Within PBEsol, tetragonal VGeAs (space group I4mm) is found to have an elastic Debye temperature of 502.4 K.